Calculated properties

[r2SCAN+rVV10//rev-vdW-DF2] the reaction AlH2I* → AlH2* + I* on Al-terminated D023-ZrAl3(110) (remark: this method puts whole depositions too far uphill): reaction energy relative to isolated adsorbed species, without coadsorbate interactions = 0.08 eV
[optB88-vdW on rev-vdW-DF2 geometries] bare CoSi2(111), ending in a Si-Co-Si trilayer, ordered monolayer of the carboxylic acid C5H10O2 (R-COOH → RCOO* + ½ H2, R = butyl), Γ = 4.1 molecules nm⁻², 2/cell (remark: not checked against measurements; noisy by about 0.05 eV): work function Φ of the uncoated substrate = 5.31 eV
[HSE06 hybrid DFT] wurtzite GaN [P63mc], potassium on the gallium site (K_Ga), charge 0, spin 1, about Cs symmetry, nucleus: Ga with 4 N at 1.92 to 1.96 Å, 1.96 Å from the atom with the most spin, mean of 2 alike (remark: the isotropic part lacks core polarization): Fermi contact term for ⁶⁹Ga = -39.5 MHz, dipolar hyperfine coupling T(⁶⁹Ga) (A∥ = A_iso + 2T) = -1.32 MHz
[r2SCAN meta-GGA] a-In–Ga–Zn–O with cation ratio In:Ga:Zn = 2:1:3, Ga atom (bonded to 4 O; 2.72 Å from the defect) at interstitial H (charge -1; as a hydroxyl; nearest metals Zn at 2.5 Å, Zn at 2.6 Å, Zn at 2.6 Å, Ga at 2.7 Å and In at 2.7 Å) (remark: not checked against measurements; a learned potential made the glass; it may ionize in a larger cell; metals trap two of the electrons, and in HSE06 such forms are almost never as stable as charge +1; without the cell's charged background, about 0.2 eV higher per unit of positive charge; with the core hole its sign may differ): initial-state Ga 1s core-level binding energy shift relative to the Ga average in the defect-free film = 0.26 eV, initial-state gallium 1s core-electron binding energy minus that of the same atom without the defect = 0.13 eV
[harmonic transition-state theory on RPBE//rev-vdW-DF2] dissociation of SiH3CH3* into SiH2CH3* and H* on the Si-terminated C54 TiSi2(111) surface precovered with 15.4 F atoms/nm², surface cell area 1.36 nm² (remark: the layer has a lower arrangement that the search missed; the surface itself rearranges; counts from the reactant's rearranged layer; the top may be too high, as its layer is in a higher form than the reactant's; may include a further rebuilding of the surface): common logarithm of the reaction probability per surface collision from the gas phase at 300 °C, layer blocking not included = -31.3
[transition-state theory with Eckart tunneling on ωB97M-V//ωB97X-D3(BJ)] gas-phase protolysis Si(CH3)3(N(CH3)2) + CH3C(O)OH → Si(CH3)2(N(CH3)2)(OC(CH3)(O)) + CH4 (remark: this method missed its lab check on rates): log10(k∞/cm³ molecule⁻¹ s⁻¹) at 100 °C = -37.2, log10(k∞/cm³ molecule⁻¹ s⁻¹) at 200 °C = -32.8, log10(k∞/cm³ molecule⁻¹ s⁻¹) at 300 °C = -29.9, log10(k∞/cm³ molecule⁻¹ s⁻¹) at 400 °C = -27.8
[rev-vdW-DF2] Si(001)-2×1 surface without adsorbates, band of the Si-Ge stretch of GeH3 bonded to Si (mixed with the motion of the slab's own bonds; one mode per cell) at the reacting site after the step GeH4(g) → GeH3* + H* (at the two atoms of one dimer (bare Si and bare Sn)), cell area 2.4 nm² (remark: not checked against measurements; the product may have lower forms; less sure, as it couples to atoms that were held): surface-normal component of the infrared intensity per cell = 0.6 km/mol
[optB86b-vdW on r2SCAN geometries] TiSi [Pnma], neutral vacant titanium site (Va_Ti) (remark: not checked against measurements): formation energy referenced to bulk Ti = 3.26 eV